Computed values

formula & symmetry & method & result \\
\hline
monoclinic CrMgO2 & C2/m & r2SCAN+U & largest local moment 3.00 Bohr magnetons; net magnetization 0.00 T; E(lowest non-FM order) − E(FM) -164.2 meV per magnetic atom \\
zircon VGdO4 & - & r2SCAN+rVV10 & largest local moment 6.87 Bohr magnetons; net magnetization 0.00 T; E(lowest non-FM order) − E(FM) -1 meV per magnetic atom \\
tetragonal Ru2SrNaO6 & I4/mmm & r²SCAN & largest local moment 1.33 Bohr magnetons; net magnetization 0.50 T; modulus of the electron spin polarization P(EF) 86 %; E(lowest non-FM order) − E(FM) 49 meV per magnetic atom \\
MnPtO4 & Fdd2 & r²SCAN & largest local moment 2.43 Bohr magnetons; net magnetization 0.00 T; E(lowest non-FM order) − E(FM) -19 meV per magnetic atom \\